Compound	Space group	Method	Result
La4Rh3Zn	Pmm2	r²SCAN	elastic constant (C11) 93.9 GPa; elastic constant (C12) 57.2 GPa; elastic constant (C13) 56.0 GPa; elastic constant (C22) 74.2 GPa; elastic constant (C23) 63.2 GPa; elastic constant (C33) 71.8 GPa
TiYSi3	P63/mmc	r²SCAN	mean interband ε2 from 800 to 2500 nm 29
CaPt2Ga5	Immm	r²SCAN	bulk modulus 93 GPa
Er3Ni6Al2	Im-3m	r²SCAN	unscreened plasma energy of free electrons 2.38 eV; lowest plasmon 14.11 eV; plasmonic quality −ε1/ε2 at 633 nm 0.32; sunlight absorbed by an opaque piece 39 %; daylight through a 10 nm film 21 %; mean interband ε2 from 800 to 2500 nm 45
Ga7Au2Ca3	R-3m	r²SCAN	nearest neighbours (Au–Ga) 2.65 Å; nearest neighbours (Ga–Ga) 2.68 Å; nearest neighbours (Ca–Au) 3.21 Å; nearest neighbours (Ca–Ga) 3.21 Å
KSr3C4O12	R32	r²SCAN	nearest neighbours (C–O) 1.28 Å; nearest neighbours (Sr–O) 2.47 Å; nearest neighbours (K–O) 2.77 Å
AuPtLa2	Pmc21	r²SCAN	theoretical band gap with spin-orbit coupling 0.00 eV
AuSr4	Pm-3m	r²SCAN	absorption of a small sphere in water (400 to 700 nm) 68 μm²/μm³; absorption of a small sphere in water (700 to 1350 nm) 6.3 μm²/μm³